Task: estimate the TPSS result for MoAu3 in P6_3/mmc.
Answer: computed E_g 0.00 eV

Q: What does r2SCAN give for KBrF6 in R-3 (on the lattice of KClF6)?
A: The computed E_g is 4.15 eV.

Task: estimate the HSE06+D3(BJ) result for tetradymite (Bi2Te2S) in R-3m.
Answer: ΔH_f -0.36 eV/atom

Task: estimate the r2SCAN result for Sr2Al2O5 in C2/m.
Answer: ΔH_f -3.15 eV/atom